DFT results

Na$_{2}$MgSnSe$_{4}$ (space group I$\bar{4}$, no. 82), (100)-oriented surface, 10.3 Å film
functional: HISS
IP: 6.82 eV

USbAsO$_{6}$ (space group Cm, no. 8), ultrathin sheet, 1 layer
functional: rVV10
remark: doubtful
IP: 6.44 eV